Calculated properties

## MgTe (R-3m), neutral Te vacancy, 28-atom cell, Mg-rich
HSE06+D3(BJ) results
remark: doubtful: it includes the strain energy of another functional's geometry
formation energy: 2.1 eV

## CaPtPdGa2 (P4/nmm), neutral Ga-on-Pd antisite, 30-atom cell, from the pure elements
PBEsol results
formation energy: 1.0 eV

## InAl7N8 (Pm), neutral N vacancy (site 5 of 8), 32-atom cell, from the pure elements
optB88-vdW results
remark: doubtful: it includes the strain energy of another functional's geometry
formation energy: 5.9 eV

## Pd4Cu3Sn2 (C2/m), neutral tin on the copper site (Sn_Cu) (next to 8 Pd and 4 Sn), 36 atoms per supercell, pure elements as reference
r2SCAN+D3(BJ)-ATM results
formation energy: 0.7 eV

## inverse Heusler Mn2CoSb, neutral antimony on the cobalt site (Sb_Co), 32 atoms per supercell, pure elements as reference
PET-OMat-S (machine-learned potential) results
formation energy: 3.8 eV

## Mg8SiGe3 (Pm-3m), neutral vacancy on the germanium sublattice (V_Ge), 24 atoms per supercell, pure elements as reference
SevenNet-l3i5 (machine-learned potential) results
formation energy: 2.0 eV

## Ba4SrSn3O12 (Im-3m), neutral vacancy on the tin sublattice (V_Sn), 40 atoms per supercell, pure elements as reference
SevenNet-0 (machine-learned potential) results
formation energy: 10.5 eV

## SnSi3C (Cm), neutral Si vacancy (site 4 of 6), 30-atom cell, from the pure elements
TM results
remark: doubtful: it includes the strain energy of another functional's geometry
formation energy: -1.0 eV

## InAl7P4As4 (Pm), neutral arsenic on the aluminum site (As_Al) (site 7 of 7), 32 atoms per supercell, pure elements as reference
r2SCAN results
formation energy: 2.7 eV

## Ti2TaNbC4 (I4/mmm), neutral vacancy on the titanium sublattice (V_Ti), 32 atoms per supercell, pure elements as reference
PBEsol results
formation energy: 6.9 eV

## In7P4Sb3 (P1), neutral Sb vacancy (site 1 of 3), 28-atom cell, from the pure elements
r2SCAN results
formation energy: 2.2 eV

## VMo4Ge3 (C2/c), neutral molybdenum on the vanadium site (Mo_V), 32 atoms per supercell, pure elements as reference
r2SCAN+SOC results
remark: doubtful: it includes the strain energy of another functional's geometry
formation energy: 0.6 eV